Simulation summary

Q: What does PBEsol give for Al_{Ge} (site 2 of 3) in strontium palladium indium germanide Sr2Pd3InGe4 in C222 (1 in 12)?
A: The density of electronic states g(E) within roughly 0.4 eV on either side of the Fermi level is 0.422 states/eV per atom.

Task: estimate the vdW-DF-cx result for the (001) surface of Ni6AuZn5 in P2/m (6.2 Å film) (remark: doubtful: it includes the strain energy of another functional's geometry).
Answer: specific surface energy 2.29 J m⁻²

Task: estimate the LDA result for P_{O} (site 5 of 8) in magnesium cadmium zinc oxide MgCdZn6O8 in Pm (1 in 16) (remark: doubtful: it includes the strain energy of another functional's geometry).
Answer: energy of substitution 4.87 eV

Q: What does r²SCAN+D4 give for neutral Ga_{As} (site 2 of 4) in GaAl2As2Sb in P1 (48-atom cell) (remark: doubtful: the moment doesn't fit the electron count, so bands are partly filled on this k-mesh)?
A: The calculated widest DOS gap near the Fermi level EF is 0.289 eV and the calculated occupied-unoccupied gap is 0.000 eV.

Q: What does PBEsol give for the titanium manganese oxide TiMn2O6 in P-31m (remark: not the ground state)?
A: The formation energy is -2.18 eV/atom.

Task: estimate the r²SCAN result for a neutral He interstitial in LaAg2O4 in I41/a (28-atom cell).
Answer: density of electronic states g(E) within roughly 0.4 eV on either side of the Fermi level 0.442 states/eV per atom

Q: What does PBEsol+D3(BJ) give for Sb2AsSe2 in C2/m?
A: The density of electronic states g(E) within roughly 0.2 eV on either side of the Fermi level is 0.033 states/eV per atom.

Task: estimate the HSE06 result for the (001) intermetallic Ni8InSn2 surface in Immm (10.9 Å film).
Answer: density of electronic states g(E) within roughly 0.2 eV on either side of the Fermi level 0.555 states/eV per atom

Task: estimate the r²SCAN result for Ti5TaN6 in C2/m.
Answer: density of electronic states g(E) within roughly 0.4 eV on either side of the Fermi level 0.427 states/eV per atom

Q: What does mTASK give for an atomically thin sheet of NbMo4SSe9 in Cm (2 layers)?
A: The density of electronic states g(E) within roughly 0.2 eV on either side of the Fermi level is 0.319 states/eV per atom.

Task: estimate the r²SCAN result for Zn substituting for Al (next to 12 Al) in NiAl7 in Fm-3m (1 in 28).
Answer: density of electronic states g(E) within roughly 0.4 eV on either side of the Fermi level 0.421 states/eV per atom

Task: estimate the r²SCAN result for Pd substituting for Y in M-YTaO4 in C2/c (1 in 4).
Answer: net μ_spin per cell 1 μB and max. atomic spin moment ms 0.652 μB

Task: estimate the r²SCAN result for a (100)-oriented surface of cesium gallium hydride CsGaH4 in Pnma (9.9 Å film).
Answer: electron affinity χ 1.11 eV

Q: What does optB88-vdW give for the (10-10) surface of FeNiGe in P63/mmc (10.4 Å film) (remark: not the ground state)?
A: The total magnetic moment per atom is 0.83 μ_B/atom.

Task: estimate the HSE06 result for HgZn4S3Se2 in Imm2.
Answer: calculated band gap Eg 1.99 eV

Task: estimate the HSE06 result for the (11-20) Sc2CS surface in P63/mmc (6.8 Å film).
Answer: calculated band gap Eg 1.68 eV

Q: What does PBEsol give for a (100)-oriented surface of mercury selenide HgSe in Pmmn (10.8 Å film)?
A: The mean NN distance is 2.614 angstrom, the distance between the top and bottom atomic planes of the slab is 9.081 angstrom and the minimum interatomic distance is 2.554 angstrom.

Task: estimate the r²SCAN result for neutral B_{i} in calcium lanthanum selenide Ca2LaSe3 in P-3m1 (24-atom cell).
Answer: greatest distance moved by any host atom 0.297 angstrom

Q: What does HISS give for neutral Vac_{Se} (4-fold site) in a sheet of scandium selenide ScSe2 (36-atom cell)?
A: The calculated widest DOS gap near the Fermi level EF is 2.870 eV and the calculated occupied-unoccupied gap is 2.870 eV.

Task: estimate the PBEsol result for intermetallic Hf2Zr2Pt3Au in I4mm.
Answer: B0 152 GPa

Task: estimate the PBEsol result for P_{N} in lanthanum nickel nitride LaNiN in P42/mmc (1 in 8).
Answer: density of electronic states g(E) within roughly 0.4 eV on either side of the Fermi level 0.574 states/eV per atom

Q: What does r²SCAN give for neutral Pd_{Cu} in intermetallic LaPd8Cu4 in C2/m (26-atom cell)?
A: The density of electronic states g(E) within roughly 0.4 eV on either side of the Fermi level is 0.765 states/eV per atom.

Q: What does r²SCAN give for Zn_{Ga} in intermetallic YRhGa in Pnma (1 in 8)?
A: The energy of substitution is 0.65 eV.

Task: estimate the BEEF-vdW result for the (110) intermetallic Sc3Ni2Ga surface in P4/mmm (9.0 Å film).
Answer: WF 3.69 eV

Task: estimate the SCAN result for 2H-WS2 in P63/mmc.
Answer: calculated widest DOS gap near the Fermi level EF 1.155 eV and calculated occupied-unoccupied gap 1.155 eV
Experimentally, WS2 (P63/mmc) has a band gap of 1.4 eV (bulk, indirect).

Q: What does r²SCAN give for Mn_{Cu} (next to 6 Cu and 6 Ir) in intermetallic Ir3PtCu4 in C2/m (1 in 16)?
A: The density of electronic states g(E) within roughly 0.4 eV on either side of the Fermi level is 0.931 states/eV per atom, the spin polarization around the Fermi energy is -13.25 % and the max. atomic spin moment ms is 3.771 μB.

Q: What does r²SCAN+SOC give for the calcium platinum phosphide CaPt3P in I4mm?
A: The density of electronic states g(E) within roughly 0.4 eV on either side of the Fermi level is 0.471 states/eV per atom.

Q: What does PBEsol give for a (100)-oriented surface of calcium lanthanum telluride CaLa4Te5 in I4/mmm (9.0 Å film)?
A: The density of electronic states g(E) within roughly 0.2 eV on either side of the Fermi level is 0.713 states/eV per atom.

Q: What does LDA give for I_{Se} in hafnium selenide Hf5Se4 in I4/m (1 in 12)?
A: The density of electronic states g(E) within roughly 0.4 eV on either side of the Fermi level is 0.488 states/eV per atom.

Task: estimate the HSE12s result for a (100)-oriented surface of indium aluminum arsenide InAl2As3 in Cmc21 (12.3 Å film) (remark: doubtful: it includes the strain energy of another functional's geometry).
Answer: specific surface energy 0.71 J m⁻²

Q: What does r²SCAN give for W2Mo2Co in P1?
A: The density of electronic states g(E) within roughly 0.4 eV on either side of the Fermi level is 0.711 states/eV per atom, the spin polarization around the Fermi energy is 1.98 % and the max. atomic spin moment ms is 1.843 μB.

Task: estimate the r²SCAN result for the zirconium palladium bismuth antimonide Zr4Pd2Bi3Sb3 in Fmm2.
Answer: formation energy -0.51 eV/atom